- Ga-Zn-O in the amorphous phase (Ga:Zn at. ratio 1:1), O atom (bonded to 2 Ga and 1 Zn; 1.93 Å from the defect) at an O vacancy (charge +2; the missing O was bonded to 1 Ga and 3 Zn; nearest metals Ga at 2.2 Å, Zn at 2.7 Å, Zn at 2.8 Å, Zn at 2.8 Å and Zn at 3.1 Å): r²SCAN (remark: such values missed their lab check; a learned potential made the glass; includes a lasting rearrangement of the glass; the sign means little, as η is near 1) quadrupole coupling C_Q of ¹⁷O -4.45 MHz, field-gradient asymmetry η 0.98